Calculated properties

At the PET-OMAD-S (machine-learned potential) level, substitutional Zn on the Pd site (next to 2 In and 10 Pd) in Pd-In compound Pd5In (R32) (1 in 20) shows an energy of substitution of -0.89 eV.

According to DFT (r2SCAN), the barium silver indium selenide BaAg2InSe4 (I-42m) (remark: doubtful: the average over energy may be far from the value at the Fermi level itself, and can even change the other way) has a N(E) within ~0.4 eV of EF of 0.276 states/eV per atom.

According to DFT (LDA), substitutional Ta on the Nb site in Ti-Nb-Al compound Ti4NbAl11 (P4mm) (1 in 4) has a N(E) within ~0.4 eV of EF of 0.443 states/eV per atom.

According to revTPSS, substitutional Ir on the Mg site in cubic MgO2 (1 in 8) has a net spin magnetic moment per cell of 1 μB and a largest atomic spin magnetic moment of 0.077 μB.

At the DFT (r2SCAN) level, the potassium sodium iridium hydride K2NaIrH6 (Fm-3m) shows a conduction-band effective mass of 0.49 m_0.

According to MACE-MPA-0 (machine-learned potential), LaIrSb (P-62m) has a volume per atom of 23.4 Å³ per atom.

According to r2SCAN+rVV10, substitutional Bi on the S site (site 1 of 5) in a sheet of Sn4TiS5Se5 (1 in 10) (remark: doubtful) has an E_vac − EF of 5.00 eV.

According to HSEsol, the (110) surface of RuPdGa2 (P4/mmm) (6.5 Å film) has a N(E) within ~0.2 eV of EF of 0.347 states/eV per atom.